Simulation summary

Calculations on strontium lutetium oxide (SrLu2O4) (Pnma, No. 62) with DFT (r2SCAN) yield a cell volume per atom of 13.9 Å³ per atom.
Calculations on the (010) surface of YIn3N4 (Cm) with DFT (r2SCAN) yield a specific surface energy of 1.36 J m⁻².